Simulation summary

* Sb2STe2 [P2/m], sheet, 1 layer: SG4 ionization potential (IP) 5.00 eV
* NiPdScSi3 [C2/m]: r²SCAN+SOC density of states N(E) averaged over approximately E_F ± 0.4 eV 0.368 states/eV per atom
* Pt2PTe3 [P-3m1]: r2SCAN density of states N(E) averaged over approximately E_F ± 0.4 eV 0.311 states/eV per atom
* Ga2AlMnCo4 [P4/mmm]: PBEsol volume per atom 11.3 Å³/atom
* (010) SnRuCe surface [C2/m], 7.1 Å slab: r2SCAN workfunction 3.69 eV
* Gd6AsO8 [Cm], close pair: PBEsol net magnetic moment of the simulation cell (spin only) 84 Bohr magnetons, largest local spin magnetic moment μ_spin 6.867 Bohr magnetons
* In3GaPSb3 [R3m], Te substituting for P, 1 in 4: HSE06 (remark: doubtful: it includes the strain energy of another functional's geometry) substitutional energy 0.06 eV
* TaSi7C8 [Cm], neutral Si vacancy (site 6 of 7), 32-atom cell: PBEsol density of states N(E) averaged over approximately E_F ± 0.4 eV 0.162 states/eV per atom
* CuAgZr [P-6m2], Hf replacing Zr, substitution level 1/12: r2SCAN lattice constant a 4.540 Å, cell parameter along the c axis 2.828 Å, average of the 14 shortest interatomic distances from the doping site 2.948 Å, change in average atomic volume -0.135 %
* (100) TiCeGe surface [P4/nmm], 4.0 Å slab: GAM (remark: doubtful) workfunction 2.97 eV
* V2Ca3O8 [C2/m], Co replacing vanadium, substitution level 1/8: HSE06 theoretical maximum gap around the Fermi energy 2.467 eV, theoretical gap between the highest occupied and lowest unoccupied levels 2.467 eV, net magnetic moment of the simulation cell (spin only) 4 Bohr magnetons, largest local spin magnetic moment μ_spin 2.476 Bohr magnetons; vs experimental value: undoped V2Ca3O8 (R3c): optical gap = 3.5 eV (fundamental absorption boundary, optical absorption)
* ordered Hf0.75Ti0.25SSe [P-3m1], neutral interstitial S, 36-atom simulation cell: optB88-vdW theoretical gap between the highest occupied and lowest unoccupied levels 0.000 eV
* (100) Ta2CuO6 surface [Imm2], 11.3 Å slab: HSE06 electron affinity 5.01 eV
* BaCrS2 [P4/nmm], La substituting for Ba, 1 in 8: r2SCAN lattice constant a 4.607 Å, cell parameter along the c axis 9.060 Å, average of the 14 shortest interatomic distances from the doping site 3.545 Å, change in average atomic volume -0.944 %
* Mg2AsN3 [Cmc2_1], S replacing N (next to 1 As), substitution level 1/24: HSE06 (remark: doubtful: a label or description may not fit the structure that was computed) mean dopant–nearest-neighbour distance 2.308 Å
* (010) PdFeSb4 surface [P2_1/c], 12.7 Å slab: HSE06 workfunction 4.35 eV
* NaIn3 [Pm-3m], neutral In vacancy, 32-atom cell, In-rich: r²SCAN+D3(BJ)-ATM E_f 0.60 eV
* LaAg5Zn7 [C2], (100) surface, 4.6 Å film: HSE06 density of states N(E) averaged over approximately E_F ± 0.2 eV 0.478 states/eV per atom
* TaNa2CsS4 [I-42m]: PBEsol (remark: doubtful) directionally averaged hole effective mass (harmonic mean) 1.452 m_e
* ZrS2 [R-3m], two-dimensional crystal, 3-layer-thick film: r²SCAN+D3(BJ) electron affinity 5.39 eV
* La2IrNi4Sb3 [P-4m2]: r2SCAN density of states N(E) averaged over approximately E_F ± 0.4 eV 0.873 states/eV per atom
* layered hexagonal MoMgN2, Sn replacing Mo, substitution level 1/8: r2SCAN substitutional energy 6.33 eV
* RhFeMnSi [F-43m]: r2SCAN (remark: doubtful: it includes the strain energy of another functional's geometry) excess enthalpy over a mechanical mixture of Fm-3m MnFe2Si and Fm-3m MnRh2Si 23.52 meV per atom
* (110) Al3Ti2 surface [P4/m], 4.4 Å slab: r2SCAN surface energy γ 2.31 J/m2
* ordered Cd0.5Zn0.5S [F-43m], neutral vacant S site (next to 4 Cd), 32-atom cell, chemical potentials of the pure elements: PBEsol E_f 1.80 eV
* GaInZrSc [P4mm]: PET-MAD-S 1.6 (machine-learned potential) (remark: without LO-TO splitting) highest-frequency Γ mode without LO–TO splitting 223 cm⁻¹
* Al5LiS4Se4 [P-42m]: PBEsol0 theoretical band gap E_g 4.06 eV
* (110) half-Heusler IrZrAs surface, 4.3 Å slab: HSE06 theoretical minimum direct band gap 0.570 eV
* Pd5S [P-1]: PET-OMat-S (machine-learned potential) volume per atom 15.1 Å³/atom
* (100) GaZnCuIr surface [I-4m2], 9.5 Å slab: HSE06 theoretical band gap E_g 0.00 eV
* BaAuZn2Si [I4mm], (100) surface, 8.8 Å film: PBEsol density of states N(E) averaged over approximately E_F ± 0.2 eV 0.459 states/eV per atom
* PdLa2O2 [I4/mmm]: AM05 (remark: doubtful: it includes the strain energy of another functional's geometry) formation energy -2.45 eV/atom